According to r2SCAN, VCrRu10 (P1) has an average distance from V to its 12 nearest neighbors of 2.658 Å.

According to r2SCAN, orthorhombic TiV2Ta3Ge3 (Amm2, orthorhombic) has an average distance from V to its 12 nearest neighbors of 2.826 Å.

According to r2SCAN, orthorhombic VWIrRh5 (Amm2, orthorhombic) has an average distance from V to its 12 nearest neighbors of 2.691 Å.